DFT results

TiP-type AsZr (202̄1) by r2SCAN -> surface energy γ 1.29 J/m^2
orthorhombic Au₄Si₄Th₃ (Immm, No. 71) by r2SCAN -> mean E_vac for a set of vacancies 1.22 eV
rhombohedral GaSiTe (R3̄m, No. 166) by HSE06 -> theoretical band gap 1.39 eV
rhombohedral CaCdO₆Ti₂ (R3, No. 146) by r2SCAN -> net magnetic moment μ 0.00 Bohr magnetons per atom